We ran r2SCAN-D4//PBE0-D3(BJ) on the gas-phase reaction PtMe2(cod) + H2 → PtHMe(cod) + CH4 (cod: 1,5-cyclooctadiene) (remark: not checked against measurements) and found that its ΔH(298 K) of reaction is -50.3 kJ/mol.
We ran r2SCAN+rVV10//PBE0-D3(BJ) on the gas-phase reaction MoHCp(CO)3 → MoCp(CO)3 + H (remark: not checked against measurements) and found that its enthalpy change for the reaction at 298 K is 275.8 kJ/mol.
When the gas-phase protolysis Ga(CH3)3 + H2O2 → Ga(CH3)2(OOH) + CH4 is calculated with PBE0-D3(BJ)//ωB97X-D3(BJ), the molar reaction enthalpy ΔrH at T = 298 K is -89.7 kJ/mol.
When the gas-phase reaction SiH2I2 → SiH2I + I is calculated with ωB97M(2)//PBE0-D3(BJ) (remark: not checked against measurements), the enthalpy change for the reaction at 298 K is 302.0 kJ/mol.
We ran r2SCAN-D4//ωB97X-D3(BJ) on the gas-phase protolysis AlF3 + N2H4 → Al(NH2NH)F2 + HF and found that its molar reaction enthalpy ΔrH at T = 298 K is 62.7 kJ/mol.
When the gas-phase reaction Sr(Me-amd)2 + H2O → Sr(OH)(Me-amd) + HMe-amd (Me-amd: N,N'-dimethylacetamidinato) is calculated with PBE0-D3(BJ) (remark: not checked against measurements), the ΔH(298 K) of reaction is 35.3 kJ/mol and the entropy of reaction at 298 K and 1 bar is 47 J/(mol K).
We ran optB88-vdW//PBE0-D3(BJ) on the gas-phase reaction SiH3CH3 → SiHCH3 + H2 (remark: not checked against measurements) and found that its enthalpy change for the reaction at 298 K is 224.1 kJ/mol.
We ran r2SCAN-D4//ωB97X-D3(BJ) on the gas-phase reaction MoOCl4 + C6H5OH → MoO(OC6H5)Cl3 + HCl (second reactant: a molecular model of a phenolic hydroxyl; surface modeled: an oxidised carbon mask, or a resist) (remark: not checked against measurements) and found that its molar reaction enthalpy ΔrH at T = 298 K is -40.6 kJ/mol.